## ZnAu2Pd2 (#139)
GGA-PBEsol results
bulk modulus B: 177 GPa

## RuPtAl2 (Pmmm)
r²SCAN results
E_f: -0.98 eV atom⁻¹

## PtLiH (#123)
HSE results
theoretical VBM–CBM gap: 0.00 eV

## Ga2ScLa (#123), ε_[001] = +1%, uniaxial
HSE results
wavenumber of the lowest-lying optical phonon at the Brillouin zone centre (negative if imaginary): 85.04 cm⁻¹

## HfSe3 (hafnium triselenide) (#11), biaxially strained by -1.5% in the (001) plane
DFT-LDA results
D(E) averaged from about 0.2 eV below to about 0.2 eV above EF: 0.101 states/eV per atom

## CdZnS2 (P-4m2), +0.8% uniaxial strain along [001]
AM05 results
theoretical VBM–CBM gap: 1.38 eV

## RuTa2Ti (#139)
HSE results
remark: doubtful: it includes the strain energy of another functional's geometry
E_f: -0.45 eV atom⁻¹

## TaV (#65), in the unit cell of VMo
r²SCAN results
theoretical VBM–CBM gap: 0.00 eV

## Bi2Mg4AsPO12 (#38), at a pressure of 1.5 GPa
HSE results
theoretical VBM–CBM gap: 4.98 eV

## TaNb2 (#12)
TM results
D(E) averaged from about 0.4 eV below to about 0.4 eV above EF: 1.383 states/eV per atom

## InScS2 (#160)
SG4 results
remark: without LO-TO splitting
highest optical phonon frequency at Γ: 320 cm⁻¹

## PdNiAgIn2 (P3m1), at 8 GPa
r²SCAN results
volumetric change: -6.002 %

## V2Mn (#141)
PBEsol+DMFT results
long-time d-shell moment in the paramagnet (maximum over sites): 2.681 μB
largest instantaneous d-shell moment m_inst: 3.172 μB

## VLi2NaO4 (#121)
BLYP results
relative permittivity εr (electronic contribution, averaged over directions): 3.124
orientationally averaged refractive index in the long-wavelength limit: 1.768
signed birefringence (nε − nω): 0.031

## FeTi (#65), in the unit cell of MnFe
r²SCAN results
remark: doubtful: it relaxed to a cell whose proportions differ from the given one's by over 8%
D(E) averaged from about 0.2 eV below to about 0.2 eV above EF: 0.836 states/eV per atom
spin polarisation in the vicinity of the Fermi level: -33.96 %
largest single-site spin moment (m_max): 2.157 μB

## RuZrBr6 (#157)
vdW-DF2 results
volume: 30.3 Å3/atom

## Cu2SnS3 (dicopper tin trisulfide) (#44), at a pressure of 3 GPa
HSE results
remark: doubtful
theoretical minimum direct band gap: 0.675 eV

## SnSc2Se (#166)
r²SCAN results
remark: doubtful: it relaxed to a cell whose proportions differ from the given one's by over 8%; without LO-TO splitting
highest optical phonon frequency at Γ: 240 cm⁻¹

## WFeCoSi (F-43m), on the lattice of NbFeCoSi
PBEsol+DMFT results
long-time d-shell moment in the paramagnet (maximum over sites): 1.024 μB
largest instantaneous d-shell moment m_inst: 1.897 μB
quasiparticle mass enhancement: 2.379

## LuFrSe2 (#194)
optB86b-vdW results
theoretical VBM–CBM gap: 1.78 eV

## Rh3Si (#140)
PET-OMAD-S (machine-learned potential) results
E_f: -0.56 eV atom⁻¹

## AlBN2 (#6), at a pressure of 2.5 GPa
r2SCAN+rVV10 results
lattice constant a: 3.097 Å
b: 2.772 Å
cell length c: 4.339 Å
ρ: 2.977 g/cm³
mean distance to the closest neighbouring atom: 1.528 Å
min. Al–1NN distance: 1.765 Å

## Sn2Cs2Cl5I (#38)
WC results
remark: doubtful: it includes the strain energy of another functional's geometry
E_f: -1.41 eV atom⁻¹

## Li4ZnN2 (R-3m)
TM results
E_f: -0.40 eV atom⁻¹

## Rb2AsBr5 (#107)
BLYP results
c33: 10.97 GPa
c44: 3.38 GPa
highest phonon frequency at q = 0 for the cell used in the calculation: 248.2 cm⁻¹
Voigt-Reuss-Hill Poisson ratio ν_VRH: 0.279
longitudinal acoustic velocity (polycrystalline average): 1.923 km/s
polycrystalline transverse sound velocity: 1.066 km/s

## SiO2 (silica) (#122), [110] axis strained by +3%, remaining dimensions unchanged
GGA-PBEsol results
ε(0): 3.9
experiment: unstrained SiO2 (amorphous, quartz glass): static permittivity 3.8

## ordered Ge0.25Si0.75 (#63)
r²SCAN results
volume: 20.7 Å3/atom

## GaIn6SbAs6 (#160)
HSE results
remark: doubtful: the gap is so narrow that the bands may be inverted
CBM effective mass: 0.02 m0

## Pt3V (#221), ε_[001] = +1.5%, uniaxial
GAM results
remark: doubtful
mean magnitude of the group velocity on the Fermi surface: 2.178 10⁵ m/s

## Nb2IrCo5 (Amm2)
HISS results
theoretical VBM–CBM gap: 0.00 eV

## BiInRb2I6 (#146)
HSE results
CBM effective mass: 0.29 m0

## HgZn3Se4 (P-43m)
B3LYP+SOC results
remark: without LO-TO splitting
highest optical phonon frequency at Γ: 189 cm⁻¹